{"formula": "P21/m Pt6Si5(001) on P6322 SrTa4O11(11-20)", "xc": "r2SCAN+rVV10", "remark": "this method failed a lab check: work of separation", "interface separation energy [J m⁻²]": 1.40}
{"formula": "NbIr3(100) (Pm-3m) deposited on WO3(001) (P4/nmm)", "xc": "r2SCAN+rVV10", "remark": "this method failed a lab check: work of separation", "interface separation energy [J m⁻²]": 1.97}
{"formula": "Ni3Si(110) (Pm-3m) deposited on CuAlO2(01-12) (R-3m)", "xc": "r2SCAN+rVV10", "remark": "this method failed a lab check: work of separation", "interface separation energy [J m⁻²]": 1.62}
{"formula": "Co(0001)/Pt2Si(112)", "xc": "r2SCAN+rVV10", "work of interfacial separation per unit area [J m⁻²]": 3.50, "effective work of adhesion min(W_sep, 2γ_metal) [J m⁻²]": 3.50, "wetting angle [degrees]": 68, "interfacial distance [angstrom]": 2.05}